Calculated properties

Compound	Symmetry	Theory	Result
CuGaSiSe4	I-4	r2SCAN	elastic constant C11 69.4 GPa; elastic constant C12 23.2 GPa; elastic constant C13 38.8 GPa; elastic constant C33 70.5 GPa; elastic constant C44 40.5 GPa; elastic constant C66 30.6 GPa
SrCa3La2Sb2O12	P1	r2SCAN	elastic constant C24 -2.1 GPa; elastic constant C25 -12.1 GPa; elastic constant C26 2.6 GPa; elastic constant C34 -2.9 GPa; elastic constant C35 15.4 GPa; elastic constant C36 0.0 GPa
C6H16Br4N2Pb	P21/c	r2SCAN+rVV10	elastic constant C46 -1.2 GPa
MnFeB2	P21/m	r2SCAN	elastic constant C44 213 GPa; elastic constant C55 177 GPa; elastic constant C66 202 GPa; elastic constant C15 2.1 GPa; elastic constant C25 2.0 GPa; elastic constant C35 -0.2 GPa
Sc5HfP6	C2/m	r2SCAN	elastic constant C46 19.8 GPa
Ca5Si4	C2/m	r2SCAN	elastic constant C44 46.7 GPa; elastic constant C55 39.6 GPa; elastic constant C66 43.2 GPa; elastic constant C15 -8.6 GPa; elastic constant C25 5.9 GPa; elastic constant C35 -21.4 GPa
LaAg2Al5	Immm	r2SCAN	elastic constant C11 142 GPa; elastic constant C12 59.5 GPa; elastic constant C13 53.0 GPa; elastic constant C22 156 GPa; elastic constant C23 57.1 GPa; elastic constant C33 145 GPa
TlZrPS5	P-1	r2SCAN+rVV10	elastic constant C24 0.0 GPa; elastic constant C25 -0.6 GPa; elastic constant C26 -1.0 GPa; elastic constant C34 3.8 GPa; elastic constant C35 2.6 GPa; elastic constant C36 -2.6 GPa
BaLa5Bi6	C2/m	r2SCAN+rVV10	elastic constant C46 17.5 GPa
Sr2YGaCr2O7	Ima2	r2SCAN+U	elastic constant C44 92.6 GPa; elastic constant C55 53.1 GPa; elastic constant C66 56.1 GPa
scheelite-type BaMoO4	I41/a	r2SCAN	elastic constant C16 -11.5 GPa
La3Au2Sn4	C2/m	r2SCAN	elastic constant C46 1.7 GPa
BaLa5Zn4	P4/mmm	r2SCAN	elastic constant C11 54.5 GPa; elastic constant C12 20.9 GPa; elastic constant C13 21.5 GPa; elastic constant C33 35.3 GPa; elastic constant C44 15.4 GPa; elastic constant C66 22.4 GPa
Na2CuF4	P21/c	r2SCAN	elastic constant C46 6.6 GPa
BaInAs	Pnma	r2SCAN+rVV10	elastic constant C11 66.0 GPa; elastic constant C12 23.3 GPa; elastic constant C13 20.8 GPa; elastic constant C22 76.4 GPa; elastic constant C23 31.1 GPa; elastic constant C33 72.5 GPa
Ho4PdGa12	Im-3m	r2SCAN	elastic constant C11 167 GPa; elastic constant C12 50.2 GPa; elastic constant C44 61.8 GPa
MoFe6Al5	Immm	r2SCAN	elastic constant C11 272 GPa; elastic constant C12 82.6 GPa; elastic constant C13 6.7 GPa; elastic constant C22 236 GPa; elastic constant C23 88.1 GPa; elastic constant C33 248 GPa
AgAl5Te8	P-42m	r2SCAN+rVV10	elastic constant C11 54.5 GPa; elastic constant C12 34.6 GPa; elastic constant C13 23.7 GPa; elastic constant C33 45.6 GPa; elastic constant C44 19.8 GPa; elastic constant C66 32.5 GPa
MgRu4Sn3	I4/mmm	r2SCAN	elastic constant C11 325 GPa; elastic constant C12 117 GPa; elastic constant C13 114 GPa; elastic constant C33 315 GPa; elastic constant C44 99.9 GPa; elastic constant C66 101 GPa
Ta5Cu4Si4	I4/m	r2SCAN	elastic constant C16 4.5 GPa
Y4PdAu3	Pmm2	r2SCAN	elastic constant C44 32.8 GPa; elastic constant C55 8.9 GPa; elastic constant C66 43.4 GPa
Sc3NiGa3Si2	P-62m	r2SCAN	elastic constant C11 176 GPa; elastic constant C12 77.9 GPa; elastic constant C13 69.4 GPa; elastic constant C33 203 GPa; elastic constant C44 98.5 GPa
ZrNi2Pt	Cmcm	r2SCAN	elastic constant C44 57.6 GPa; elastic constant C55 66.7 GPa; elastic constant C66 91.6 GPa
AgPt3O6	Cmmm	r2SCAN	elastic constant C44 33.7 GPa; elastic constant C55 53.6 GPa; elastic constant C66 127 GPa
Y9Al3N2	P-3m1	r2SCAN	elastic constant C11 141 GPa; elastic constant C12 38.3 GPa; elastic constant C13 33.6 GPa; elastic constant C33 146 GPa; elastic constant C44 43.8 GPa; elastic constant C14 -5.6 GPa
RbH3P2O6	P-1	r2SCAN	elastic constant C24 -4.3 GPa; elastic constant C25 2.5 GPa; elastic constant C26 -1.2 GPa; elastic constant C34 -0.7 GPa; elastic constant C35 -0.6 GPa; elastic constant C36 -0.4 GPa
Cs2SeI4	I4/mmm	r2SCAN+rVV10	elastic constant C11 16.8 GPa; elastic constant C12 5.3 GPa; elastic constant C13 6.9 GPa; elastic constant C33 15.2 GPa; elastic constant C44 7.2 GPa; elastic constant C66 4.8 GPa
Ba3Au2In4	C2/m	r2SCAN	elastic constant C44 25.1 GPa; elastic constant C55 15.1 GPa; elastic constant C66 20.4 GPa; elastic constant C15 -3.7 GPa; elastic constant C25 -5.1 GPa; elastic constant C35 -8.1 GPa
V12Rh3Pt	Pmmm	r2SCAN	elastic constant C44 94.3 GPa; elastic constant C55 94.5 GPa; elastic constant C66 94.4 GPa
La2Zn7Ge	P-4m2	r2SCAN	elastic constant C11 131 GPa; elastic constant C12 37.8 GPa; elastic constant C13 62.5 GPa; elastic constant C33 113 GPa; elastic constant C44 45.7 GPa; elastic constant C66 34.7 GPa
K2PdP2S6	Pnma	r2SCAN+rVV10	elastic constant C11 26.5 GPa; elastic constant C12 8.5 GPa; elastic constant C13 13.8 GPa; elastic constant C22 30.6 GPa; elastic constant C23 11.0 GPa; elastic constant C33 31.7 GPa
Sr3Mg4Si4	Immm	r2SCAN	elastic constant C11 107 GPa; elastic constant C12 32.9 GPa; elastic constant C13 17.0 GPa; elastic constant C22 89.9 GPa; elastic constant C23 19.3 GPa; elastic constant C33 125 GPa